First-principles data

1. 1T-VS2, +2.25% shear strain between [11-20] and [0001]: HSE12 magnetic moment 0.33 μB/atom
2. LaNiAl3 (space group I4mm): optB88-vdW DOS near EF (about ±0.2 eV) 0.574 states/eV per atom
3. Au4Sn (space group I4/m): MACE-MPA-0 (machine-learned potential) V/N 19.3 A^3/atom
4. ScNiZn4 (space group P-6m2), on the lattice of YNiZn4: HSE12s DOS near EF (about ±0.2 eV) 0.416 states/eV per atom
5. NiSe2 (space group P-3m1): DFT-LDA lowest q = 0 optical phonon frequency ν_opt (minus sign if imaginary) 120.6 cm⁻¹
6. ScZn3InO6 (space group R3m), at 4 GPa: GW (G0W0 from r2SCAN) calculated E_gap 3.18 eV
7. Ti3Sn (space group Pm-3m), -0.8% biaxial strain in the (001) plane: HSE06 hybrid DFT calculated E_gap 0.00 eV
8. Sn2Si7C (space group R3m), +0.75% biaxial strain in the (0001) plane: MACE-MPA-0 (machine-learned potential) strain energy Es 1.034 meV/atom, average in-plane stress (tensile positive) 1.041 GPa